Computed values

Calculations on NiAg2Cu2Al5 in Cm with PET-OMat-S (machine-learned potential) (remark: without LO-TO splitting) yield a top zone-centre optical mode of 355 cm^-1.

Calculations on LiGaC₄N₄ in P4̄3m with PET-OMAD-S+D3(BJ) (machine-learned potential) (remark: without LO-TO splitting) yield a top zone-centre optical mode of 2264 cm^-1.